Computed values

HSE06 run on C15 YbAl2, neutral point defect Vac_Al, 24-atom cell finished: electronic density of states near the Fermi level (within about 0.4 eV) = 0.436 states/eV per atom
LDA run on CdZn3STe3 in Pm, No. 6 finished: calculated max. energy gap near E_F = 0.738 eV, calculated energy gap between occupied and unoccupied states = 0.738 eV
DD-PBE0 run on Mg6CdZnS8 in P4/mmm, No. 123 finished: calculated max. energy gap near E_F = 1.407 eV, calculated energy gap between occupied and unoccupied states = 1.407 eV
PET-MAD-S 1.6 (machine-learned potential) run on Ta4W3Ir in Pmmm, No. 47 finished: VRH shear modulus G = 81.00 GPa, isotropic Young's modulus in the Voigt–Reuss–Hill (VRH) scheme = 213.7 GPa, ν (Hill average) = 0.319
MS0 run on Sn2Si5C4Ge3 in P1, No. 1, neutral point defect Vac_Si (site 2 of 5), 28-atom cell, from the pure elements (remark: doubtful: it includes the strain energy of another functional's geometry) finished: defect formation enthalpy ΔH_f = 0.40 eV
HSE06 run on InAlPSb in R3m, No. 160, (11-20) slab, 6.3 Å film finished: calculated minimum direct energy gap = 0.860 eV
LDA run on HfZrS2Te2 in Cm, No. 8 (remark: doubtful: it includes the strain energy of another functional's geometry) finished: formation energy = -1.26 eV per atom
HSE06 run on La4Y4Sc in I4/mmm, No. 139, (001) slab, 5.1 Å film finished: electron work function = 2.60 eV